Calculated properties

Formula & Space group & Method & Remark & ΔE$_{mix}$ vs. P2/c ScNbO$_{4}$ and P2/c YNbO$_{4}$ [meV/atom] \\
\hline
YScNb2O8 & P2 & SevenNet-l3i5+D3(BJ) (machine-learned potential) & doubtful: the cell and its end members may not have kept one structure & 23.78 \\